Ba2CuZn (P63/mmc); DFT (LDA); density of states N(E) averaged over approximately EF ± 0.4 eV 0.655 states/eV per atom
Ir8ReMn (P4/m); TASK; density of states N(E) averaged over approximately EF ± 0.4 eV 0.741 states/eV per atom; spin polarisation near the Fermi level 1.37 %; maximum local spin moment 3.945 μ_B
K2VFCl4 (P4/mmm), neutral K vacancy, 32-atom cell; DFT-HSE06; density of states N(E) averaged over approximately EF ± 0.4 eV 0.134 states/eV per atom; spin polarisation near the Fermi level 99.98 %; total magnetization of the cell 7 μ_B; maximum local spin moment 1.472 μ_B
NiNbGe (I4/mmm); DFT-PBEsol; density of states N(E) averaged over approximately EF ± 0.4 eV 0.630 states/eV per atom
Cu2ZnO3 (Pmmn); vdW-DF3-opt2; density of states N(E) averaged over approximately EF ± 0.4 eV 0.334 states/eV per atom
AlFe6Si (P4/mmm), gallium at the silicon position, 1 in every 4 substituted; mBEEF; density of states N(E) averaged over approximately EF ± 0.4 eV 0.456 states/eV per atom; spin polarisation near the Fermi level -30.23 %; total magnetization of the cell 56.45 μ_B; maximum local spin moment 2.505 μ_B
W2Ir2PO9 (Pm), middle impurity pair; DFT-PBEsol; density of states N(E) averaged over approximately EF ± 0.4 eV 0.299 states/eV per atom
Al3Ni2U (Cmmm), scandium at the uranium position, 1 in every 6 substituted; DFT-PBEsol; density of states N(E) averaged over approximately EF ± 0.4 eV 1.053 states/eV per atom; spin polarisation near the Fermi level 8.66 %; total magnetization of the cell 1.638 μ_B; maximum local spin moment 1.628 μ_B
W3V4 (C2/m); DFT-PBEsol; density of states N(E) averaged over approximately EF ± 0.4 eV 1.001 states/eV per atom
Ni6Sc2B (Fm-3m), aluminum at the boron position, 1 in every 4 substituted; r²SCAN+SOC (remark: doubtful: the average over energy may be far from the value at the Fermi level itself, and can even change the other way); density of states N(E) averaged over approximately EF ± 0.4 eV 0.498 states/eV per atom
Al7Cu2Y2Ca (R-3m); DFT-HSE06; density of states N(E) averaged over approximately EF ± 0.4 eV 0.309 states/eV per atom
Sn2Ge5 (Cm), arsenic at the germanium position (site 3 of 10), 1 in every 30 substituted; DFT-HSE06; density of states N(E) averaged over approximately EF ± 0.4 eV 0.102 states/eV per atom